r2SCAN predicts that Hf2Fe2CoRhAl2 (P-4m2, no. 115) has an average Hf Bader charge of 1.50 e, an average Fe Bader charge of -1.13 e, an average Co Bader charge of -1.60 e, an average Rh Bader charge of -2.24 e and an average Al Bader charge of 1.55 e.

r2SCAN+U+rVV10 shifted to the HSE06 gap gives Tl3WI2Br6 (P-1, no. 2) a theoretical absorption edge offset above E_g of 0.08 eV, a photon energy hν at the 10 per micron onset of direct absorption of 1.62 eV, an optical absorption coefficient for vertical transitions at a wavelength of 589 nm of 12 per μm and a photovoltaic efficiency limit of a 0.5 μm film from direct optical transitions of 8.8 %.